CuHf4S8 (space group I-4m2, no. 119), neutral S vacancy (V(S)) (4-fold site), 26-atom cell by r2SCAN → mean outward shift of the defect site's first shell of neighbours -1.889 Å, largest shift of a host atom 1.889 Å
stannite InZn2CuS4 by HSE06 → computed band gap 2.1 eV
BiLuO4 (space group C2/c, no. 15) by PBEsol → formation energy -2.1 eV per atom
Rh2AgIr4 (space group Amm2, no. 38) by r2SCAN+SOC → density of states within about 0.4 eV of the Fermi level 1.100 states/eV per atom
Mg5Pt2 (space group C2/c), (001) surface, 3.7 Å film by HSE06 (remark: doubtful: it includes the strain energy of another functional's geometry) → surface energy 1.0 J/m²
InMoMg2O6 (space group R3, no. 146) by PBEsol+DMFT → largest lasting moment of a d shell in the paramagnet 0.835 μB, largest instantaneous moment of a d shell 1.629 μB
InAgFr2Cl6 (space group Fm-3m, no. 225), Cl-site Br (Br(Cl)), 1 in 24 by PET-MAD-S 1.6 (machine-learned potential) → substitution energy 0.4 eV
NiCoLa2O6 (space group R-3, no. 148) by r2SCAN → magnetic moment 0.3 μB per atom
Al2CuAu7 (space group I4/mmm, no. 139), neutral Al vacancy (V(Al)), 30-atom cell by r2SCAN → mean outward shift of the defect site's first shell of neighbours -0.116 Å, largest shift of a host atom 0.137 Å
CoCaF4(001) surface (space group I4_1/a, no. 88), 5.5 Å film by PBEsol → ionization energy 5.1 eV
Ca2Zn2SO3 (space group Pmm2) by PBEsol → electron effective mass 0.30 electron masses
BaZrO3 (space group I4/mcm), Ga substituting for Zr, 1 in 6 by PBEsol (remark: doubtful: the moment doesn't fit the electron count, so bands are partly filled on this k-mesh) → net spin moment of the cell 0.670 μB, largest spin moment on one atom 0.060 μB
HgCdMgS3(010) surface (space group Imm2, no. 44), 6.2 Å film by r2SCAN+rVV10+SOC → electron affinity 4.0 eV
Mg3Pd3Ga2 (space group Cmcm) by PBEsol (remark: without LO-TO splitting) → highest zone-center phonon 321 cm⁻¹
RaTe (space group Fm-3m) by PBEsol → volume 46 Å³ per atom
FeNi2 (space group P-62m), (10-10) surface, 17.6 Å film by PBEsol → magnetic moment 1.3 μB per atom
Zn4Ca5Sr(101) surface (space group P4/mmm, no. 123), 10.8 Å film by r2SCAN (remark: doubtful) → density of states within about 0.2 eV of the Fermi level 0.861 states/eV per atom
Sc2RbF7 (space group Cmmm, no. 65) by PBEsol → shear modulus (Hill average) 40.79 GPa, Young's modulus (Hill average) 104.9 GPa, Poisson's ratio (Hill average) 0.286, longitudinal speed of sound in a polycrystal 6.147 km/s, transverse speed of sound in a polycrystal 3.367 km/s, elastic Debye temperature 461.2 K
TaMo3C2N2 (space group P-6m2) by TM (remark: doubtful: it includes the strain energy of another functional's geometry) → formation energy -0.5 eV per atom
Al3Cu2 (space group P-3m1, no. 164), Al-site Be (Be(Al)) (6-fold site), 1 in 18 by r2SCAN → lattice constant a 4.085 Å, lattice constant c 4.958 Å, mean distance from the doped site to its 6 nearest neighbours 2.413 Å, change in volume per atom -1.500 %
Rb3OI (space group Pm-3m, no. 221), I-site Br (Br(I)), 1 in 7 by PBEsol → substitution energy -0.3 eV
Rh3MgCa2(10-10) surface (space group P6_3/mmc, no. 194), 14.2 Å film by vdW-DF3-opt1 → computed band gap 0.0 eV
GaCeO3 (space group Pnma, no. 62) by optPBE-vdW (remark: doubtful: the gap is so narrow that the bands may be crossed or inverted) → computed band gap 0.1 eV
Ni2PtRu(110) surface (space group P4/mmm, no. 123), 11.2 Å film by WC → work function 4.9 eV
Ni5Si (space group Pmmn, no. 59) by PBEsol (remark: without LO-TO splitting) → highest zone-center phonon 332 cm⁻¹
Ga2Cu12AuAg (space group Imm2, no. 44) by PET-MAD-S 1.6 (machine-learned potential) → formation energy 0.0 eV per atom
Zn6S5Se (space group Pm, no. 6), neutral interstitial S (S(i)), 24-atom cell, from the pure elements by HSE06 → formation energy 2.5 eV
M'-TaLuO4, Lu-site Nb (Nb(Lu)), 1 in 4 by r2SCAN → lattice constant a 4.957 Å, lattice constant b 5.761 Å, lattice constant c 5.224 Å, mean distance from the doped site to its 8 nearest neighbours 2.425 Å, change in volume per atom 3.913 %
ZrHfCSb (space group P-3m1, no. 164), neutral Hf vacancy (V(Hf)), 32-atom cell by PBEsol → density of states within about 0.4 eV of the Fermi level 0.454 states/eV per atom
CdSiP2 (space group I-42d), Ta substituting for Cd, 1 in 10 by B3LYP → computed widest gap near the Fermi level 0.919 eV, computed gap between filled and empty levels 0.915 eV, net spin moment of the cell 1 μB, largest spin moment on one atom 0.451 μB; vs lab value: undoped CdSiP2 (chalcopyrite, I-42d): band gap 2.2 eV (298 K)
Au2AgCuIn (space group R3m) by PBEsol → lowest optical phonon at the zone centre (negative if imaginary) 38.28 cm⁻¹
CoCN2 (space group P6_3/mmc, no. 194), neutral N vacancy (V(N)), 32-atom cell by r2SCAN → density of states within about 0.4 eV of the Fermi level 0.324 states/eV per atom, spin polarisation near the Fermi level 7.59 %, net spin moment of the cell 19 μB, largest spin moment on one atom 2.474 μB